S incorporated on the O sublattice (SO) (site 1 of 3) in monoclinic double perovskite MgLa2HfO6 (1-in-24 replacement) was studied in r²SCAN+rVV10 (remark: doubtful: it includes the strain energy of another functional's geometry), where its substitution energy equals 4.0 eV. Within DFT (r2SCAN), Hg incorporated on the Al sublattice (HgAl) (site 1 of 2) in monoclinic Al2 Ga3 N4 P1 [Cm] (1-in-6 replacement) (remark: doubtful) is found to have a substitution energy of 5.0 eV. Within r²SCAN+SOC, Sn incorporated on the Si sublattice (SnSi) in anticotunnite dimagnesium silicide (1-in-16 replacement) (remark: doubtful: it includes the strain energy of another functional's geometry) is found to have a substitution energy of 0.0 eV. Al incorporated on the Si sublattice (AlSi) in tetragonal iron disilicide [P4/mmm] (1-in-36 replacement) was studied in OFR2 (remark: doubtful: it includes the strain energy of another functional's geometry), where its substitution energy equals -0.3 eV. Within DFT (r2SCAN), Cu incorporated on the Co sublattice (CuCo) in hexagonal Co1 Fe2 [P-6m2] (1-in-18 replacement) (remark: doubtful: the cells may be in different spin or electronic states, so their differences needn't come from the stated change) is found to have a substitution energy of -25.1 eV. Cu incorporated on the vanadium sublattice (Cu_{V}) in CsCl-type VRu (1-in-16 replacement) was studied in DFT (r2SCAN), where its substitution energy equals -0.4 eV. Within hybrid DFT (HSE06), B incorporated on the Ge sublattice (BGe) (site 4 of 5) in monoclinic Ge9 Sn1 [Cm] (1-in-27 replacement) is found to have a substitution energy of 1.2 eV. Within DFT (r2SCAN), Bi incorporated on the Se sublattice (BiSe) (site 1 of 5) in monoclinic Cd3 Mg2 Se5 [Cm] (1-in-15 replacement) is found to have a substitution energy of 3.1 eV.